Simulation summary

Crystal & Space group & Case & Theory & Remark & ¹⁸³W anisotropic HFCC (A∥ − A_iso)/2 [MHz] \\
\hline
ordered Hf0.5Zr0.5O2 & #7 & complex formed by a tungsten-for-hafnium substitution and a magnesium-for-hafnium substitution (WHf–MgHf), polar orthorhombic phase, Hf and Zr in alternate (001) planes, charge +1, spin 1/2, about C1 symmetry, nucleus: W with 7 O at 1.77 to 2.27 Å, part of the defect, 3.77 Å from the atom with the most spin & DD-PBE0 on HSE06 geometries & transition-metal guests' couplings missed their lab check; the isotropic part lacks core polarization & -0.12 \\
monoclinic zirconium dioxide & - & tungsten-for-zirconium substitution (WZr), charge 0, spin 1, about C1 symmetry, nucleus: W with 7 O at 2.02 to 2.20 Å, part of the defect and with the most spin & PBEsol on HSE06 geometries & transition-metal guests' couplings missed their lab check; the orbital term is left out, and may be large; the isotropic part lacks core polarization & 9.39 \\